Q: What does r2SCAN give for Hf$_2$NbPd intermetallic (P4/mmm, #123)?
A: The field gradient Vzz (Hf) is 7.88 ×10²¹ V/m², the field gradient's asymmetry (Hf) is 0.00, the quadrupole coupling size (Hf) is 642 MHz, the highest NQR line (Hf) is 138 MHz, the field gradient Vzz (Nb) is 9.99 ×10²¹ V/m² and the field gradient's asymmetry (Nb) is 0.00.

Task: estimate the HSE06 result for thallium samarium terbium sulfide (Tl$_3$Sm$_2$TbS$_6$) (C2/m, #12) (remark: 4f levels left out).
Answer: theoretical band gap 2.21 eV

Task: estimate the r2SCAN+rVV10 result for Tl$_6$SCl$_4$ (P4/mnc, #128).
Answer: theoretical least direct gap with spin-orbit coupling 1.56 eV

Q: What does r2SCAN give for BaYPd$_4$In$_2$ intermetallic (P-6m2, #187)?
A: The shear modulus is 26.3 GPa, the Young's modulus is 70.0 GPa, the Poisson ratio is 0.33, the density is 8.00 g/cm³, the hydrostatic bulk modulus is 67.0 GPa and the universal anisotropy index is 0.45.